When tetragonal Ta8NiPt3 [P422] is calculated with vdW-DF-cx, the volume is 17 Å³/atom.